HISS gives Hg_Si in alpha-quartz SiO2 (spin magnetic moments of 1 and 0 μB in charge states -1 and -2, respectively, metastable in charge state -2) a ΔQ in the one-dimensional configuration coordinate diagram (-1/-2) of 3.00 amu^½ Å and a ΔR_max between charge states -1 and -2 of 0.26 angstrom.
DFT-r2SCAN predicts that 1/2[1-10](111) slip in InAs [F-43m] (shuffle set, 2% biaxial tensile strain in the slip plane) (remark: not checked against measurements) has an unstable stacking energy, atoms relaxed only perpendicular to the fault plane of 911 mJ/m², a fraction of the full slip at which the generalized stacking fault energy peaks, relaxed only along the normal of 0.5 and a maximum restoring stress, relaxation along the plane normal only of 6.95 GPa.
PBEsol on r2SCAN geometries gives Si on N's site in Ti2AlN [P63/mmc] (remark: not checked against measurements) a Si impurity formation energy, referenced to bulk Si and N2 of 5.81 eV.
DFT-PBEsol gives tetragonal P42/nmc HfO2 with Lu and Nb substituting 3.12% and 3.12% of the cations, respectively (zero stress, one Hf30LuNbO64 special quasirandom structure (SQS)) (remark: the same calculation in r2SCAN+rVV10 missed its lab check) an energy difference from the polar Pca2_1 phase, E − E(Pca2_1) of 66.7 meV per formula unit.
DFT-HSE06 predicts that N_i in beta-Ga2O3 [C2/m] (q = +1, S = 1, approx. Cs point group) (remark: such values missed their lab check; not corrected for spin contamination; values under 150 MHz may be the supercell's) has a DSS of 31412 MHz and a magnitude of the spin-spin contribution to the fine-structure parameter E of 17 MHz.
DFT-HSE06 gives interstitial O in a stack of monoclinic HfO2(010) between TiN(001) electrodes with 3.7 extra O per nm² (host: monoclinic HfO2, distance from electrode surface plane: 10.4 Å at interface 1, defects per unit area: 9.4×10¹³ cm⁻²) (remark: one site in one model; the defect moves or rebonds away from this site) a charge state at the electrode Fermi level of -2 e, a Bader electron transfer from the defect to the electrode of -0.85, a shortest bond length of the O atom, to Hf of 2.02 angstrom and an oxygen Bader charge of -1.33 e.
RPBE//r2SCAN+rVV10 predicts that the reaction H(g) → H(surface) on H/RuAl(110) with 8.0 H atoms nm⁻² adsorbed on the originally clean surface (surface unit cell of 1.00 nm²) (remark: r2SCAN+rVV10 missed its lab check; r2SCAN+rVV10's magnetism here may be an artefact) has an integral reaction energy at this coverage, averaged from zero coverage of -2.87 eV.
transition-state theory on rev-vdW-DF2//r2SCAN+rVV10 (no better than guessing on published processes) predicts that the initial uptake of bis(cyclopentadienyl)dimethylhafnium with no inhibitor on Cu(111) (bare) versus β-phase Si3N4(0001) terminated by OH at 6.0 per nm² and NH at 6.0 per nm² (precursor partial pressure 10 Pa) (remark: this method missed its lab check on sticking probabilities; first steps on ideal surfaces, not a film's selectivity; the limits are for a further step that takes 1 s or no time; the slab has a lower form; this approach missed its lab check on selectivity; uptake on Cu(111) may be too high) has a log₁₀ of uptake rate on Cu(111) over hydroxylated Si3N4 (lower limit, 150 °C) of -9.5, a log₁₀ of uptake rate on Cu(111) over hydroxylated Si3N4 (lower limit, 250 °C) of -8.0, a log₁₀ of uptake rate on Cu(111) over hydroxylated Si3N4 (lower limit, 350 °C) of -6.7, an upper limit of the base-10 logarithm of the rate of uptake on Cu(111) relative to that on hydroxylated Si3N4 at 150 °C of -3.9, an upper limit of the base-10 logarithm of the rate of uptake on Cu(111) relative to that on hydroxylated Si3N4 at 250 °C of -3.2 and an upper limit of the base-10 logarithm of the rate of uptake on Cu(111) relative to that on hydroxylated Si3N4 at 350 °C of -2.7.
LAK + Boltzmann transport with a constant relaxation time predicts that Sr2Nb5O9 [P4/mmm] (structure optimized with r2SCAN) (remark: the same calculation in r2SCAN missed its lab check on Hall coefficients for a constant mean free path; so anisotropic that a polycrystal's value can lie far from the mean) has an ordinary low-field Hall coefficient RH for B ∥ a at 295 K (negative for electrons) of -7.09 ×10⁻¹⁰ m³/C, a low-field ordinary Hall coefficient RH at 295 K for B ∥ c of -2.73 ×10⁻¹⁰ m³/C and a direction-averaged ordinary low-field Hall coefficient RH at 295 K (negative for electrons) of -5.64 ×10⁻¹⁰ m³/C.
ωB97M-V//PBE0-D3(BJ) gives the gas-phase reaction GaMe2(NSi2H6) → GaMe2 + NSi2H6 (NSi2H6: disilylamido) (remark: not checked against measurements) a ΔH_diss(298 K) of the bond of 418.6 kJ/mol, a ΔG (298 K, 1 bar) of 362 kJ/mol, a ΔG (500 K, 1 bar) of 323 kJ/mol and a ΔG (700 K, 1 bar) of 285 kJ/mol.
LAK on r2SCAN geometries gives an In atom (bonded to 5 O; 2.59 Å from the defect) at interstitial H (charge +1; as a hydroxyl; nearest metals Zn at 2.6 Å, In at 2.6 Å, In at 2.6 Å, Zn at 3.0 Å and Ga at 3.0 Å) in amorphous InGaZnO_x (In/Ga/Zn molar ratio 2/1/1) (remark: such values missed their lab check, which had only other elements; a learned potential made the glass; the sign means little, as η is near 1) a C_Q (e²qQ/h) of ¹¹⁵In of -128 MHz.
rev-vdW-DF2 predicts that SiH3N(CH3)2 adsorbed on the Si-terminated NbSi2(10-12) surface (remark: some starts fell apart, so it may be short-lived) has a max. Si-H bond length (adsorbate) of 1.70 angstrom.